4H-SiC [P6$_3$mc], C vacancy neighboring O substituting for C, 4H polytype, charge +1, spin 1/2, on the hexagonal site of C and the quasi-cubic site of C, about Cs symmetry, nucleus: C with 4 Si at 1.86 to 1.90 Å, 1.89 Å from the atom with the most spin, mean of 2 alike | r2SCAN on HSE06 geometries (remark: in a test radical the isotropic part was over 25% off the all-electron value) | ¹³C Fermi contact term a 7.94 MHz | dipolar ¹³C hyperfine coupling constant T (A∥ = a$_{iso}$ + 2T) 1.93 MHz
cubic diamond (C), substitutional F, charge 0, spin 3/2, about C3v symmetry, nucleus: C with 4 C at 1.53 to 1.55 Å, 2.31 Å from the atom with the most spin, mean of 3 alike | HSE06 hybrid DFT (remark: a state with opposed spins is lower; not HSE06's ground state) | ¹³C Fermi contact term a 17.1 MHz | dipolar ¹³C hyperfine coupling constant T (A∥ = a$_{iso}$ + 2T) 1.87 MHz | integrated spin magnetization in the atom's Voronoi volume 0.046 electrons | spin-up minus spin-down s occupation in the atom's PAW sphere 0.007 electrons | N$_p$↑ − N$_p$↓ in the atom's PAW sphere 0.025 electrons